Calculated properties

PbFe2SnO6 (space group R3, no. 146) (-2.4% uniaxial strain along [0001], other dimensions held) was studied in PBEsol, where its magnetic moment equals 0.0 μB per atom. Within PBEsol, CuPt-ordered In0.5Ga0.5P is found to have a lattice constant a of 3.999 Å, a lattice constant c of 19.68 Å, a density of 4.506 g/cm³ and a mean distance to the nearest neighbour of 2.402 Å. Within PBEsol, V2Nb3Ta2C7 (space group R3m) is found to have a volume of 10 Å³ per atom. LiMnF3 (space group P6_322, no. 182) was studied in WC (remark: not the ground state), where its largest spin moment on one atom equals 4.497 μB.